Mg2CuZn in Cmcm
functional: r²SCAN
bare intraband plasma frequency ħω_p: 5.94 eV
lowest bare plasma energy over all polarisations: 4.42 eV
ħω of the lowest plasmon: 11.69 eV
Q_LSP (−ε′/ε″) at 633 nm: 1.6
absorptance averaged over the solar spectrum in the opaque limit: 20 %
luminous transmittance T_lum for a 10 nm thin film: 20 %

CaRhIn in Pnma
functional: r²SCAN
bare intraband plasma frequency ħω_p: 4.35 eV
lowest bare plasma energy over all polarisations: 4.03 eV
ħω of the lowest plasmon: 10.89 eV
Q_LSP (−ε′/ε″) at 633 nm: 0.50
absorptance averaged over the solar spectrum in the opaque limit: 37 %
luminous transmittance T_lum for a 10 nm thin film: 29 %

ScBi2 in I4/mmm
functional: r²SCAN+rVV10
bare intraband plasma frequency ħω_p: 4.37 eV
lowest bare plasma energy over all polarisations: 3.72 eV
ħω of the lowest plasmon: 15.49 eV
Q_LSP (−ε′/ε″) at 633 nm: 0.26
absorptance averaged over the solar spectrum in the opaque limit: 38 %
luminous transmittance T_lum for a 10 nm thin film: 22 %

TaMo3 in Cmmm
functional: r²SCAN
bare intraband plasma frequency ħω_p: 7.35 eV
lowest bare plasma energy over all polarisations: 7.11 eV
ħω of the lowest plasmon: 11.00 eV
Q_LSP (−ε′/ε″) at 633 nm: 0.09
absorptance averaged over the solar spectrum in the opaque limit: 34 %
luminous transmittance T_lum for a 10 nm thin film: 17 %

Au2PdSn in F-43m
functional: r²SCAN
bare intraband plasma frequency ħω_p: 7.16 eV
ħω of the lowest plasmon: 11.26 eV
Q_LSP (−ε′/ε″) at 633 nm: 0.08
absorptance averaged over the solar spectrum in the opaque limit: 32 %
luminous transmittance T_lum for a 10 nm thin film: 28 %
average interband dielectric loss factor ε″ over the 800–2500 nm band: 25

LaHfRh2 in P4/mmm
functional: r²SCAN
bare intraband plasma frequency ħω_p: 4.48 eV
ħω of the lowest plasmon: 11.85 eV
Q_LSP (−ε′/ε″) at 633 nm: 0.23
absorptance averaged over the solar spectrum in the opaque limit: 41 %
luminous transmittance T_lum for a 10 nm thin film: 28 %
hyperbolic window width: 0.00 eV

Ca2Cu3Zn2 in C2/m
functional: r²SCAN
bare intraband plasma frequency ħω_p: 5.52 eV
lowest bare plasma energy over all polarisations: 3.59 eV
ħω of the lowest plasmon: 11.03 eV
Q_LSP (−ε′/ε″) at 633 nm: 1.4
absorptance averaged over the solar spectrum in the opaque limit: 29 %
luminous transmittance T_lum for a 10 nm thin film: 47 %

Nb4AlSb2 in I4/mcm
functional: r²SCAN
bare intraband plasma frequency ħω_p: 2.24 eV
lowest bare plasma energy over all polarisations: 1.32 eV
ħω of the lowest plasmon: 19.18 eV
absorptance averaged over the solar spectrum in the opaque limit: 46 %
luminous transmittance T_lum for a 10 nm thin film: 19 %
hyperbolic window width: 0.00 eV

PdAuZn6 in P4/mmm
functional: r²SCAN
bare intraband plasma frequency ħω_p: 8.03 eV
lowest bare plasma energy over all polarisations: 7.04 eV
ħω of the lowest plasmon: 13.04 eV
Q_LSP (−ε′/ε″) at 633 nm: 1.2
absorptance averaged over the solar spectrum in the opaque limit: 20 %
luminous transmittance T_lum for a 10 nm thin film: 25 %

La6SiSe3S2 in C2/m
functional: r²SCAN+rVV10
bare intraband plasma frequency ħω_p: 3.39 eV
lowest bare plasma energy over all polarisations: 2.91 eV
ħω of the lowest plasmon: 11.73 eV
absorptance averaged over the solar spectrum in the opaque limit: 56 %
luminous transmittance T_lum for a 10 nm thin film: 63 %
hyperbolic window width: 0.00 eV

SrYPt2Ga2 in P-3m1
functional: r²SCAN
bare intraband plasma frequency ħω_p: 5.13 eV
lowest bare plasma energy over all polarisations: 2.88 eV
ħω of the lowest plasmon: 12.59 eV
Q_LSP (−ε′/ε″) at 633 nm: 0.83
absorptance averaged over the solar spectrum in the opaque limit: 39 %
luminous transmittance T_lum for a 10 nm thin film: 48 %

L21 Cu2ZrIn
functional: r²SCAN
bare intraband plasma frequency ħω_p: 5.22 eV
ħω of the lowest plasmon: 13.82 eV
onset of interband transitions: 0.55 eV
absorptance averaged over the solar spectrum in the opaque limit: 51 %
luminous transmittance T_lum for a 10 nm thin film: 35 %
average interband dielectric loss factor ε″ over the 800–2500 nm band: 8.9

TaW in Cmmm
functional: r²SCAN
bare intraband plasma frequency ħω_p: 7.77 eV
lowest bare plasma energy over all polarisations: 7.70 eV
Q_LSP (−ε′/ε″) at 633 nm: 0.06
absorptance averaged over the solar spectrum in the opaque limit: 35 %
luminous transmittance T_lum for a 10 nm thin film: 20 %
average interband dielectric loss factor ε″ over the 800–2500 nm band: 20

La2Rh2Zn in C2/c
functional: r²SCAN
bare intraband plasma frequency ħω_p: 2.67 eV
lowest bare plasma energy over all polarisations: 2.53 eV
ħω of the lowest plasmon: 11.59 eV
absorptance averaged over the solar spectrum in the opaque limit: 45 %
luminous transmittance T_lum for a 10 nm thin film: 23 %
hyperbolic window width: 0.00 eV

Y3CuAu3 in Imm2
functional: r²SCAN
bare intraband plasma frequency ħω_p: 3.77 eV
lowest bare plasma energy over all polarisations: 3.30 eV
ħω of the lowest plasmon: 12.42 eV
Q_LSP (−ε′/ε″) at 633 nm: 0.77
absorptance averaged over the solar spectrum in the opaque limit: 35 %
luminous transmittance T_lum for a 10 nm thin film: 38 %

In5Ga2Bi5 in C2/m
functional: r²SCAN+rVV10
bare intraband plasma frequency ħω_p: 5.25 eV
lowest bare plasma energy over all polarisations: 3.46 eV
ħω of the lowest plasmon: 12.32 eV
Q_LSP (−ε′/ε″) at 633 nm: 0.93
absorptance averaged over the solar spectrum in the opaque limit: 23 %
luminous transmittance T_lum for a 10 nm thin film: 17 %

Sc6Ru5Pt in Immm
functional: r²SCAN
bare intraband plasma frequency ħω_p: 6.22 eV
lowest bare plasma energy over all polarisations: 5.85 eV
ħω of the lowest plasmon: 11.27 eV
absorptance averaged over the solar spectrum in the opaque limit: 41 %
luminous transmittance T_lum for a 10 nm thin film: 33 %
hyperbolic window width: 0.00 eV

LaNiRu2Ga4 in R-3m
functional: r²SCAN
bare intraband plasma frequency ħω_p: 4.15 eV
lowest bare plasma energy over all polarisations: 2.37 eV
ħω of the lowest plasmon: 14.55 eV
Q_LSP (−ε′/ε″) at 633 nm: 0.02
absorptance averaged over the solar spectrum in the opaque limit: 42 %
luminous transmittance T_lum for a 10 nm thin film: 27 %

La3In4Al2 in C2/m
functional: r²SCAN
bare intraband plasma frequency ħω_p: 2.82 eV
lowest bare plasma energy over all polarisations: 2.64 eV
ħω of the lowest plasmon: 12.38 eV
Q_LSP (−ε′/ε″) at 633 nm: 0.20
absorptance averaged over the solar spectrum in the opaque limit: 43 %
luminous transmittance T_lum for a 10 nm thin film: 26 %

AgSb4Te7 in P-3m1
functional: r²SCAN+rVV10
bare intraband plasma frequency ħω_p: 2.05 eV
lowest bare plasma energy over all polarisations: 1.47 eV
ħω of the lowest plasmon: 16.24 eV
absorptance averaged over the solar spectrum in the opaque limit: 39 %
luminous transmittance T_lum for a 10 nm thin film: 9 %
hyperbolic window width: 0.00 eV

SrAu in Cmcm
functional: r²SCAN
bare intraband plasma frequency ħω_p: 4.45 eV
lowest bare plasma energy over all polarisations: 3.75 eV
ħω of the lowest plasmon: 2.34 eV
width of the transparent region above the plasmon frequency: 0.00 eV
Q_LSP (−ε′/ε″) at 633 nm: 0.79
absorptance averaged over the solar spectrum in the opaque limit: 43 %

FeCoNiAl in F-43m
functional: r²SCAN
bare intraband plasma frequency ħω_p: 6.82 eV
ħω of the lowest plasmon: 16.91 eV
Q_LSP (−ε′/ε″) at 633 nm: 0.09
absorptance averaged over the solar spectrum in the opaque limit: 39 %
luminous transmittance T_lum for a 10 nm thin film: 24 %
average interband dielectric loss factor ε″ over the 800–2500 nm band: 3.8

In4Se in I4/m
functional: r²SCAN+rVV10
bare intraband plasma frequency ħω_p: 6.30 eV
lowest bare plasma energy over all polarisations: 5.88 eV
ħω of the lowest plasmon: 12.17 eV
Q_LSP (−ε′/ε″) at 633 nm: 0.37
absorptance averaged over the solar spectrum in the opaque limit: 28 %
luminous transmittance T_lum for a 10 nm thin film: 13 %

Ca3Mg2Cu7 in R-3m
functional: r²SCAN
bare intraband plasma frequency ħω_p: 5.08 eV
lowest bare plasma energy over all polarisations: 4.56 eV
ħω of the lowest plasmon: 9.97 eV
Q_LSP (−ε′/ε″) at 633 nm: 1.7
absorptance averaged over the solar spectrum in the opaque limit: 22 %
luminous transmittance T_lum for a 10 nm thin film: 48 %